DFT results

Within rev-vdW-DF2, Mo2SeTe3 (P3m1) is found to have a harmonic average of the effective mass of holes over crystal directions of 1.768 m_0.
Within PBE+D3(BJ), SnCSi2O8 (C2) (-1.5% biaxial strain in the (010) plane) is found to have a harmonic average of the effective mass of holes over crystal directions of 3.148 m_0.
Within DFT-r2SCAN, novgorodovaite (CaCH2O3Cl) (-1.5% biaxial strain in the (001) plane, other dimensions held) (remark: doubtful) is found to have a harmonic average of the effective mass of holes over crystal directions of 2.762 m_0.
In2Ga3Al3N8 (Pm) (-1% biaxial strain in the (001) plane) was studied in DFT-r2SCAN, where its harmonic average of the effective mass of holes over crystal directions equals 0.667 m_0, its E_strained − E_unstrained equals 3.105 meV per atom and its average in-plane stress (tensile positive) equals -3.998 GPa.
Ga5P2As3 (Imm2) was studied in DFT (LDA), where its harmonic average of the effective mass of holes over crystal directions equals 0.127 m_0.
Within DFT-PBE, YAlGa2N4 (Pm) is found to have a harmonic average of the effective mass of holes over crystal directions of 2.973 m_0, an isotropic shear modulus μ (Hill approximation) of 61.74 GPa and a Hill-averaged Young's modulus of 162.7 GPa.
cubic perovskite strontium stannate (at 7.5 GPa) was studied in PW91 (remark: doubtful), where its harmonic average of the effective mass of holes over crystal directions equals 1.001 m_0.
CsRbLi4Br6 (C2/m) was studied in DFT-PBE, where its harmonic average of the effective mass of holes over crystal directions equals 0.987 m_0.
Within DFT-r2SCAN, MoO3 (Pna21) (+1.5% shear strain between [001] and [010]) (remark: doubtful) is found to have a harmonic average of the effective mass of holes over crystal directions of 3.354 m_0.
Within DFT-PBE, LaBi2FeO6 (R3) (remark: doubtful) is found to have a harmonic average of the effective mass of holes over crystal directions of 1.993 m_0.
K2Zn6O7 (P42/mnm) (+0.75% biaxial strain in the (100) plane) was studied in DFT-PBEsol (remark: doubtful), where its harmonic average of the effective mass of holes over crystal directions equals 1.092 m_0.
Within DFT-PBEsol, ScInN2 (Cm) (-3.6% uniaxial strain along [100]) is found to have a harmonic average of the effective mass of holes over crystal directions of 0.901 m_0, an E_strained − E_unstrained of 13.69 meV per atom and a σ (uniaxial, tension positive) of -10.48 GPa.
cubic strontium titanate (+1.2% uniaxial strain along [110]) was studied in DFT-PBE, where its harmonic average of the effective mass of holes over crystal directions equals 1.189 m_0, its E_strained − E_unstrained equals 1.402 meV per atom and its σ (uniaxial, tension positive) equals 3.194 GPa.
Within GLLB-SC, NaBiSn2O6 (P4mm) (at 3 GPa) (remark: doubtful) is found to have a harmonic average of the effective mass of holes over crystal directions of 2.254 m_0.
Within DFT (LDA), Hf3GeO8 (Amm2) (remark: doubtful) is found to have a harmonic average of the effective mass of holes over crystal directions of 1.567 m_0.
Within GLLB-SC, CaTiO3 (calcium titanate) (P4mm) (on the lattice of PbTiO3) (remark: doubtful) is found to have a harmonic average of the effective mass of holes over crystal directions of 1.774 m_0.